DFT results

| crystal | symmetry | system | theory | remark | result |
|---|---|---|---|---|---|
| GaAl3N4 | P3m1 | - | r²SCAN | - | unit cell dimension a 3.125 angstrom; unit cell dimension c 10.07 angstrom; density 4.028 g cm⁻³; average distance from each atom to its closest neighbor 1.899 angstrom; smallest first-neighbour distance of aluminum 1.894 angstrom; largest Al–ligand distance in the first coordination shell 1.897 angstrom |
| BaCaAu2AsP | C2/m | - | vdW-DF-C09 | - | calculated energy band gap 0.0 eV |
| tetragonal ordered Ta<sub>0.5</sub>Nb<sub>0.5</sub>Mo<sub>3</sub> | P4/mmm | - | r2SCAN+SOC | - | average volume per atom 16 Å³/atom |
| Cs3K3TeS2Se3 | R3 | - | PET-MAD-S 1.6 (machine-learned potential) | - | compression modulus 15 GPa |
| cubic CrMnNb<sub>2</sub> | Fm-3m | +1% uniaxial strain along [001] | HSE06 | - | wavenumber of the lowest-lying optical phonon at the Brillouin zone centre (negative if imaginary) 230.1 cm^-1 |
| Z-phase CrNTa | P4/nmm | +0.5% biaxial strain in the (100) plane | HSE06 | - | wavenumber of the lowest-lying optical phonon at the Brillouin zone centre (negative if imaginary) 113.2 cm^-1 |
| monoclinic CdCsNaO<sub>2</sub> | C2/m | - | r²SCAN | - | m<sub>e</sub>* 0.32 m0 |
| CdMg2S2Se | R3m | at 2 GPa | HSE06 | - | calculated energy band gap 2.6 eV |
| orthorhombic Ag<sub>2</sub>AlBa<sub>2</sub> | Immm | - | r²SCAN | - | ΔH<sub>f</sub> -0.3 eV per atom |
| trigonal Al<sub>3</sub>NP<sub>2</sub> | P3m1 | - | LDA | doubtful: the gap is so narrow that the bands may be crossed or inverted | calculated lowest direct band-gap energy E<sub>dir</sub> 0.064 eV |
| tetragonal InMg<sub>2</sub>Ta | P4/mmm | - | SOGGA11 | - | average volume per atom 21 Å³/atom |
| hexagonal Hf<sub>5</sub>In | P-62m | - | mBEEF | - | electronic DOS in a window of about ±0.2 eV centered on the Fermi energy 0.641 states/eV per atom |